With HSE06@PBE, we obtain for GeSi5 in Imm2 a calculated energy band gap of 1.1 eV.
With DFT (PBE), we obtain for intermetallic Fe6CoNi in P4/mmm (lattice fixed to that of Fe6PtNi) a ⟨dNN⟩ of 2.523 Å and an average Co-site bond length (14 nearest neighbors) of 2.689 Å.